Formula  Space group  Theory  Remark  Mixing enthalpy with respect to P1 Rb2Na2ZrS3Se and P1 K2Na2ZrS3Se [meV per atom]
KRbNa2ZrS3Se  #8  MACE-MPA-0 (machine-learned potential)  doubtful: the cell and its end members may not have kept one structure  -2.723